1. gaseous TaClBr4⁻, doublet, anion of: tetrabromochlorotantalum: ωB97X-D3(BJ) lowest Hirshfeld spin population on a single Br atom 0.04, highest Hirshfeld spin population among the bromine atoms 0.06